formula  case  theory  remark  (+3/+2) charge transition level above the a-InGaZnO₄ VBM [eV]
interstitial Ga near the interface of amorphous SiO₂ on amorphous InGaZnO₄ (model 2)  a-InGaZnO₄, 0.9 Å from interface 2, bonding 5 O (charge +3) / 3 O + 1 Si (charge +1)  TASK  one site in one model; one charge is only metastable; not converged with the cell's size; an unsure charge correction; its depth differs with its charge; the same calculation in HSE06 missed its lab check  4.33